Computed values

* BiLiCs2Cl6 in Fm-3m, lattice fixed to that of Cs2LiInCl6: HSE06 calculated smallest direct gap 4.993 eV, shear modulus (Hill average) 14.11 GPa, Young's modulus (Hill average) 36.59 GPa, elastic constant C11 48.15 GPa, elastic constant C12 20.95 GPa, elastic constant C44 14.45 GPa
* In4Fe4Co4Zr3Hf in P-43m: HSE06 calculated smallest direct gap 0.829 eV, hole mass (harmonic mean over directions) 0.310 m_e
* Nb2LiNaTe4 in P-3m1: HSE06 calculated smallest direct gap 1.333 eV
* CaZn2O3 in I-4m2: GW (G0W0@PBE) calculated smallest direct gap 2.841 eV
* Ge4SeTe3 in Pm, at 4 GPa: evGW0@r2SCAN (remark: doubtful: the gap is so narrow that the bands may be crossed or inverted) calculated smallest direct gap 0.231 eV
* GaZn2AgTe4 in I-42m: PBEsol calculated smallest direct gap 0.721 eV
* Nb2La2BaO9 in I4/mmm: r2SCAN calculated smallest direct gap 2.003 eV
* double perovskite NbAlSr2O6, biaxial ε_∥ = +2.25%, (111) plane: HISS calculated smallest direct gap 5.206 eV, energy relative to the unstrained cell 15.01 meV/atom, mean in-plane stress, positive in tension 8.932 GPa